Calculated properties

r2SCAN+rVV10 predicts that Y$_3$HgTe$_2$ (Immm) has a cell volume per atom of 28.6 Å³/atom.